First-principles data

r2SCAN gives Sc3HgO (Pm-3m) a real part ε_1 of the complex permittivity for 633 nm light of 5.0 and an Im(ε) at 633 nm of 33.
r2SCAN predicts that B2 ZrIr has a real part ε_1 of the complex permittivity for 633 nm light of -4.3 and an Im(ε) at 633 nm of 6.2.
r2SCAN gives tetragonal SrMgAu2Si (No. 119) a real part ε_1 of the complex permittivity for 633 nm light of -5.0 and an Im(ε) at 633 nm of 23.
r2SCAN predicts that orthorhombic BaCaGa3 (No. 63) has a real part ε_1 of the complex permittivity for 633 nm light of -0.84 and an Im(ε) at 633 nm of 15.
r2SCAN predicts that Sc2RhSi2 (C2/m) has a real part ε_1 of the complex permittivity for 633 nm light of 3.9 and an Im(ε) at 633 nm of 17.
r2SCAN predicts that orthorhombic Sr2Mg3 (No. 43) has a real part ε_1 of the complex permittivity for 633 nm light of -11 and an Im(ε) at 633 nm of 5.6.
r2SCAN gives tetragonal Mg4Ag (No. 87) a real part ε_1 of the complex permittivity for 633 nm light of -34 and an Im(ε) at 633 nm of 18.
r2SCAN gives Mg4TiNb3N8 (R-3m) a real part ε_1 of the complex permittivity for 633 nm light of 5.1 and an Im(ε) at 633 nm of 0.69.
r2SCAN predicts that orthorhombic La6RuZn5 (No. 71) has a real part ε_1 of the complex permittivity for 633 nm light of -2.5 and an Im(ε) at 633 nm of 24.
r2SCAN predicts that monoclinic Au2CuAl (No. 12) has a real part ε_1 of the complex permittivity for 633 nm light of -9.8 and an Im(ε) at 633 nm of 11.
r2SCAN gives tetragonal LaTiRh2Al (No. 119) a real part ε_1 of the complex permittivity for 633 nm light of 5.1 and an Im(ε) at 633 nm of 20.
r2SCAN predicts that trigonal Y2RuZn6 (No. 164) has a real part ε_1 of the complex permittivity for 633 nm light of 0.64 and an Im(ε) at 633 nm of 27.
r²SCAN+rVV10 gives CuPd5Te8 (F-43m) a real part ε_1 of the complex permittivity for 633 nm light of -3.2 and an Im(ε) at 633 nm of 17.
r2SCAN predicts that orthorhombic Y2MgCu (No. 63) has a real part ε_1 of the complex permittivity for 633 nm light of -2.8 and an Im(ε) at 633 nm of 16.
r2SCAN predicts that CaY2Rh3 (P4/mmm) has a real part ε_1 of the complex permittivity for 633 nm light of -5.0 and an Im(ε) at 633 nm of 9.1.
r2SCAN predicts that orthorhombic Ag5ZnGa2 (No. 71) has a real part ε_1 of the complex permittivity for 633 nm light of -20 and an Im(ε) at 633 nm of 18.
r2SCAN predicts that hexagonal Ti6PdSe2 (No. 189) has a real part ε_1 of the complex permittivity for 633 nm light of -4.3 and an Im(ε) at 633 nm of 25.
r2SCAN gives Mg6PtAu2 (P-62m) a real part ε_1 of the complex permittivity for 633 nm light of -19 and an Im(ε) at 633 nm of 17.
r2SCAN predicts that tetragonal Ti3PtN (No. 140) has a real part ε_1 of the complex permittivity for 633 nm light of 1.9 and an Im(ε) at 633 nm of 18.
r2SCAN predicts that Ba5LaPd4 (C2/m) has a real part ε_1 of the complex permittivity for 633 nm light of -0.54 and an Im(ε) at 633 nm of 11.
r2SCAN gives orthorhombic SrCu4Ag (No. 65) a real part ε_1 of the complex permittivity for 633 nm light of -9.8 and an Im(ε) at 633 nm of 9.1.
r2SCAN predicts that CaYAuGa (P4mm) has a real part ε_1 of the complex permittivity for 633 nm light of -7.9 and an Im(ε) at 633 nm of 14.
r2SCAN predicts that La2H5 (I41/amd) has a real part ε_1 of the complex permittivity for 633 nm light of 2.2 and an Im(ε) at 633 nm of 3.4.
r2SCAN gives orthorhombic Ta3W13 (No. 38) a real part ε_1 of the complex permittivity for 633 nm light of -0.94 and an Im(ε) at 633 nm of 25.
r2SCAN gives SrMg2ZnSn (I4mm) a real part ε_1 of the complex permittivity for 633 nm light of -7.8 and an Im(ε) at 633 nm of 26.
r2SCAN gives orthorhombic Sc2InIrO8 (No. 65) a real part ε_1 of the complex permittivity for 633 nm light of 2.3 and an Im(ε) at 633 nm of 9.8.
r2SCAN gives tetragonal NiRh2Pd (No. 123) a real part ε_1 of the complex permittivity for 633 nm light of -21 and an Im(ε) at 633 nm of 26.
r2SCAN predicts that tetragonal TiMnFe2 (No. 123) has a real part ε_1 of the complex permittivity for 633 nm light of 4.0 and an Im(ε) at 633 nm of 25.
r2SCAN predicts that tetragonal Mg2Pt5B (No. 107) has a real part ε_1 of the complex permittivity for 633 nm light of -2.6 and an Im(ε) at 633 nm of 25.
r2SCAN gives tetragonal Ba2Au3Zn4In (No. 115) a real part ε_1 of the complex permittivity for 633 nm light of -11 and an Im(ε) at 633 nm of 18.
r2SCAN predicts that orthorhombic SmNiSi3 (No. 65) has a real part ε_1 of the complex permittivity for 633 nm light of 7.4 and an Im(ε) at 633 nm of 21.
r2SCAN gives orthorhombic Rh4CuAl3 (No. 47) a real part ε_1 of the complex permittivity for 633 nm light of -0.41 and an Im(ε) at 633 nm of 22.